DFT results

indium nitride (InN) (P$\bar{6}$m2) | OFR2 | DOS near E$_F$ (about ±0.2 eV) 0.167 states/eV per atom | Fermi velocity averaged over the Fermi surface 3.793 10⁵ m/s
Ti2CuAl5 (Cmmm) | rev-vdW-DF2 | DOS near E$_F$ (about ±0.2 eV) 0.341 states/eV per atom
VMnZn (I4mm) | HSE06 | DOS near E$_F$ (about ±0.2 eV) 0.223 states/eV per atom | Fermi velocity averaged over the Fermi surface 2.862 10⁵ m/s | shear modulus (VRH average) 107.0 GPa | VRH-averaged elastic modulus E 266.6 GPa | elastic stiffness coefficient c$_{11}$ 352.1 GPa | elastic stiffness coefficient c$_{12}$ 122.7 GPa
AuPdSn (P4/nmm), on the lattice of AuInSn | r²SCAN (remark: doubtful: a control may not isolate what it is meant to, or may not be quite as described) | DOS near E$_F$ (about ±0.2 eV) 0.618 states/eV per atom | directionally averaged bare plasma frequency 5.503 eV | ω$_p$ (basal plane) 5.582 eV | ω$_p$ ∥ c 5.342 eV | directionally averaged resistivity–mean free path product 11.24 10⁻¹⁶ Ω m² | basal-plane ρλ 10.53 10⁻¹⁶ Ω m²
LaN$_2$ (C2/c) | BLYP | DOS near E$_F$ (about ±0.2 eV) 0.591 states/eV per atom
Cd$_3$N (P$\bar{6}$m2) | r2SCAN-L | DOS near E$_F$ (about ±0.2 eV) 0.559 states/eV per atom | Fermi velocity averaged over the Fermi surface 4.619 10⁵ m/s
LaP$_2$Sc (R$\bar{3}$m) | LDA | DOS near E$_F$ (about ±0.2 eV) 0.142 states/eV per atom
NSc$_6$Sn$_2$ (Fm$\bar{3}$m) | LDA | DOS near E$_F$ (about ±0.2 eV) 1.012 states/eV per atom